First-principles data

compound  symmetry  system  theory  result
trigonal CdZn$_{5}$SeTe$_{5}$  P3m1  +1.6% biaxial strain in the (11-20) plane  Stillinger-Weber (force field)  E(ε) − E(0) 3.834 meV/atom; direction-averaged in-plane stress σ$_{ip}$ (positive for tension) 1.355 GPa
tetragonal SrPbZr$_{2}$O$_{6}$  P4/mmm  -  HSE06 hybrid DFT  calculated lowest direct band-gap energy E$_{dir}$ 4.413 eV
trigonal CdZnS$_{2}$  P3m1  +1% biaxial strain in the (0001) plane, other dimensions held  mBJ  orientationally averaged effective hole mass (harmonic average) 0.747 m_e
tetragonal Re$_{2}$MoO$_{9}$  I4/mmm  I4/mmm order with 67% unlike pairs  DFT (PBE)  density ρ 6.253 g/cm3; mean nearest-neighbour distance 1.877 Å; cell length a 5.350 Å; c lattice constant 22.72 Å